Computed values

a freestanding (110)-oriented tetragonal HfO2 (P42/nmc) thin film with a thickness of 6 cation layers (Miller indices referred to a 3.6 × 3.6 × 5.2 Å cell, 2 HCl adsorbed per 26 Å² surface cell on each side) was studied in r2SCAN on r2SCAN+rVV10 geometries (remark: not checked against measurements; it may have no barrier to the lower form; sensitive to the arrangement of H; only metastable), where its absolute value of the vacuum-level discontinuity across the film equals 0.01 eV. Within HSE06 on r2SCAN+rVV10 geometries, a free-standing (010) slab of monoclinic (P21/c) ZrO2 with 6 cation layers (2 substitutional (NH)_O per 27 Å² of each surface) (remark: not checked against measurements; sensitive to the arrangement of H) is found to have an absolute value of the vacuum-level discontinuity across the film of 0.00 eV and an ionization energy shift with respect to the bare film (referenced to the bulk band edge, average of both faces) of -2.24 eV. Within r2SCAN+rVV10, a free-standing (010) film of 6 cation layers cut from polar orthorhombic (Pca21) Hf0.5Zr0.5O2 (polar axis c, Hf and Zr in alternate planes, with 1 H2O taken up on each face per 27 Å² cell) (remark: not checked against measurements; sensitive to the arrangement of H) is found to have an absolute value of the vacuum-level discontinuity across the film of 0.01 eV and an ionization energy shift with respect to the bare film (referenced to the bulk band edge, average of both faces) of -0.84 eV.